ordered Ga₀.₅Al₀.₅Sb (space group P3m1) (+1.5% uniaxial strain along [1-100]) was studied in DFT (LDA) (remark: without LO-TO splitting), where its ω_max(Γ) equals 319 cm-1.